DFT results

Q: What does BLYP give for rock salt scandium antimonide (space group Fm-3m) (under 3 GPa)?
A: The mean density of states in a window of roughly ±0.2 eV centred on E$_F$ is 0.170 states/eV per atom and the mean magnitude of the group velocity on the Fermi surface is 6.197 10⁵ m/s.

Task: estimate the optB86b-vdW result for L12 PdCu3 (space group Pm-3m) (+0.8% biaxial strain in the (001) plane).
Answer: mean density of states in a window of roughly ±0.2 eV centred on E$_F$ 0.377 states/eV per atom, energy relative to the unstrained structure 0.709 meV atom⁻¹ and mean in-plane stress (negative in compression) 1.167 GPa

Q: What does LDA (VWN) give for tin arsenide (space group I4mm) (with the lattice vectors of SnP)?
A: The mean density of states in a window of roughly ±0.2 eV centred on E$_F$ is 0.244 states/eV per atom and the mean magnitude of the group velocity on the Fermi surface is 14.33 10⁵ m/s.

Task: estimate the LAK result for A15 CoV$_3$ (with the lattice vectors of V$_3$Ir).
Answer: mean density of states in a window of roughly ±0.2 eV centred on E$_F$ 0.673 states/eV per atom, near-E$_F$ spin polarization 21.82 % and largest atomic spin magnetic moment 1.477 μ_B